First-principles data

NaCaTaS₄ (space group #62) by r²SCAN+rVV10 → formation energy with respect to competing phases 25 meV per atom
MgTi₄C₂S (space group #187) by DFT-r2SCAN → formation energy with respect to competing phases 34 meV per atom, total DOS at the Fermi energy 0.45 per eV per atom
BiTaO₄ (space group #15) by r²SCAN+rVV10 → formation energy with respect to competing phases 33 meV per atom
Li₂CaSnS₄ (space group #121) by DFT-r2SCAN → formation energy with respect to competing phases 40 meV per atom